Ca₂RuH₆ in Fm-3m was studied in DFT-r2SCAN, where its shear modulus equals 45 GPa and its Young's modulus of elasticity equals 108 GPa.

Within DFT-r2SCAN, TaOsC in P4/nmm is found to have a net magnetic moment μ of 0.00 μB per atom.

Within DFT-r2SCAN, YTa₃N₆ in P6₃/m is found to have a crystallographic density Dx of 9.29 g/cm^3, a decomposition energy (negative if stable) of 17 meV per atom and a cohesion energy of 7.09 eV/atom.

Within DFT-r2SCAN, Fe₉B in P6₃/mmc is found to have a bulk elastic modulus of 191 GPa.

Within DFT-r2SCAN, NbCrCo₂ in Fm-3m is found to have a crystallographic density Dx of 8.28 g/cm^3, a decomposition energy (negative if stable) of 23 meV per atom, a cohesion energy of 4.88 eV/atom and a DOS at EF of 0.63 per eV per atom.

Within r2SCAN+U, iron(III) fluoride in I4/mcm is found to have a ΔHf of -2.63 eV/atom. In experiments on FeF3 (R-3c), the formation enthalpy is -1042 kJ/mol (298 K).

Sr₂LaGaS₅ in Pnma was studied in DFT-r2SCAN, where its calculated band gap equals 2.89 eV.

HfNbFe₃Al in R3m was studied in DFT-PBEsol (remark: the magnetic order is undecided), where its net magnetic moment μ equals 0.00 μB per atom.

Th₄C₅ in I-42d was studied in DFT-r2SCAN, where its ΔHf equals -0.30 eV/atom.

ScB₃S₆ in P2₁/c was studied in r2SCAN+rVV10, where its ΔHf equals -0.90 eV/atom.

Cu₅Te₂ in R-3m (non-spin-polarized) was studied in r2SCAN+rVV10, where its crystallographic density Dx equals 7.88 g/cm^3, its cohesion energy equals 3.70 eV/atom and its DOS at EF equals 0.369 per eV per atom.

VSCl in C2/m was studied in r2SCAN+rVV10, where its average volume per atom equals 19.8 Å3/atom.

terbium orthoferrite in R3c was studied in DFT-HSE06 (remark: 4f levels left out), where its calculated direct band gap equals 3.99 eV and its calculated band gap with SOC equals 3.94 eV.

Within DFT-r2SCAN, the (001) surface of Mn4GaGe in P4/nmm is found to have a surface energy of 1.51 J/m^2.

Mg₂VO₃ in Cm was studied in r2SCAN+U, where its crystallographic density Dx equals 4.27 g/cm^3 and its decomposition energy (negative if stable) equals 5 meV per atom.

LaSc₂NbS₆ in R-3m was studied in r2SCAN+rVV10, where its crystallographic density Dx equals 3.98 g/cm^3, its decomposition energy (negative if stable) equals 338 meV per atom and its cohesion energy equals 5.57 eV/atom.

Within DFT-r2SCAN, TiNb4S8 in P63/mmc is found to have an average volume per atom of 18.3 Å3/atom.

Within DFT-HSE06, BaBe(CO3)2 in I-42d is found to have a calculated band gap of 6.55 eV.

Fe2CuGe in P-3m1 was studied in DFT-r2SCAN (remark: the magnetic order is undecided), where its saturation magnetisation μ_0M_s equals 0.00 T, its magnitude of the spin polarization at the Fermi level equals 0.00 % and its energy change from FM to the most stable non-FM ordering equals -2 meV per magnetic atom.

Within r2SCAN+rVV10, the (011) surface of Mg2(CH2O2N)(BO3) in Ama2 is found to have a surface energy of 0.77 J/m^2.

Ti₅Si₂O in P2₁/m was studied in DFT-r2SCAN, where its ΔHf equals -1.20 eV/atom.

Tb2Mn2O5 in Cm was studied in a test of r2SCAN's magnetic order (no splitting calculated) (remark: not an altermagnet), where its HSE06-calculated average altermagnetic (AM) splitting of opposite-spin bands equals 0.000 eV.

Y₂PtO₅ in C2/c was studied in DFT-r2SCAN, where its average volume per atom equals 14.8 Å3/atom.

Within r2SCAN+rVV10, Ag₃Ga₂P₃ in P6₃ is found to have a crystallographic density Dx of 5.90 g/cm^3, a decomposition energy (negative if stable) of 238 meV per atom, a cohesion energy of 3.30 eV/atom and a DOS at EF of 0.29 per eV per atom.